{"compound": "diamond cubic Si", "space_group": "Fd-3m", "system": "Ge on Si's site next to interstitial C, charge +1, Cs symmetry, local vibrational mode: the 2nd highest of 2", "method": "r2SCAN", "harmonic vibrational frequency [cm-1]": 861, "harmonic mode frequency ω (64-site supercell, Brillouin zone sampled at one point) [cm-1]": 868, "harmonic LVM frequency (defect carbon as ¹³C instead of ¹²C) [cm-1]": 834}
{"compound": "β-Si3N4(0001) surface terminated with 6.0 NH2 and 6.0 NH per nm²", "system": "band of the symmetric N-H stretch of weakly hydrogen-bonded NH2 bonded to Si (one mode per cell) at the reacting site after the step N-H* + SiH3(NiPr2) → N-SiH3* + HNiPr2, cell area 1.5 nm²", "method": "PBEsol", "remark": "such values missed their lab check in r2SCAN+rVV10; the product may have lower forms", "harmonic frequency [cm-1]": 3370}
{"compound": "SiO2 (amorphous, surface OH: 4.1 nm⁻²)", "system": "band of the Si-O stretch of OH bonded to Si (mixed with the motion of the slab's own bonds; the lower in wavenumber of 2 such; one mode per cell) at the reacting site before the step O-H* + O-SiH3* → (O)2SiH2* + H2 (earlier: SiH3(NiPr2) binds at O-H and loses NiPr2 as HNiPr2), cell area 1.5 nm²", "method": "r2SCAN+rVV10", "remark": "such values missed their lab check in r2SCAN+rVV10; one small patch, and a learned potential made the glass", "harmonic frequency [cm-1]": 935, "harmonic band position after H → D exchange [cm-1]": 928}